Within DFT-PBE, the neutral N self-interstitial (N<sub>i</sub>) in monoclinic Ge<sub>2</sub>SiN<sub>4</sub> (Cc) (periodic cell with 28 atoms) is found to have a maximum host-atom displacement Δr<sub>max</sub> of 0.903 angstrom.

A neutral In interstitial in Cs2AgInBr3Cl3 (Fmm2) (30-atom cell) was studied in DFT-PBEsol, where its maximum host-atom displacement Δr<sub>max</sub> equals 1.106 angstrom.